Q: What does PET-OMAD-S (machine-learned potential) give for W2NbCN2 (space group No. 5)?
A: The B_0 is 352 GPa.

Task: estimate the DFT (PBE) result for Al2NP (space group No. 160).
Answer: B_0 109 GPa

Task: estimate the PET-MAD-S 1.6 (machine-learned potential) result for Ta3Mo (space group Fm-3m).
Answer: B_0 161 GPa

Q: What does MACE-MPA-0 (machine-learned potential) give for PdPtGeSi (space group No. 31)?
A: The B_0 is 143 GPa.

Q: What does rigid-ion Morse (force field) give for ZnMg3SiGeO8 (space group No. 156)?
A: The B_0 is 107 GPa.

Task: estimate the PET-OMat-S (machine-learned potential) result for AgGaTe2 (space group I-42d).
Answer: B_0 40 GPa
In the lab, it shows a bulk modulus of 35.7 GPa (chalcopyrite).

Q: What does PET-MAD-S 1.6 (machine-learned potential) give for Mg3ZnSi4N8 (space group P1)?
A: The B_0 is 177 GPa.

Task: estimate the GFN1-xTB (tight binding) result for Cu6BrCl5 (space group P31m).
Answer: B_0 58 GPa

Q: What does PET-OMAD-S (machine-learned potential) give for Ti2ZrN3 (space group No. 71)?
A: The B_0 is 258 GPa.

Task: estimate the PET-OMAD-S (machine-learned potential) result for Sc2LuN3 (space group No. 164).
Answer: B_0 193 GPa

Task: estimate the PET-OMat-S (machine-learned potential) result for Sn2Co3Mo3Si2 (space group No. 6).
Answer: B_0 153 GPa

Q: What does SevenNet-l3i5 (machine-learned potential) give for Ca5Ba (space group No. 12)?
A: The B_0 is 14 GPa.

Q: What does GFN1-xTB (tight binding) give for B5P3As2 (space group No. 44)?
A: The B_0 is 160 GPa.

Q: What does SevenNet-l3i5 (machine-learned potential) give for BiSb5Ni6 (space group R32)?
A: The B_0 is 106 GPa.

Task: estimate the MEAM (force field) result for Fe2Mn (space group No. 164).
Answer: B_0 147 GPa

Task: estimate the SevenNet-0 (machine-learned potential) result for Ni3CoGe2Si2 (space group No. 6).
Answer: B_0 147 GPa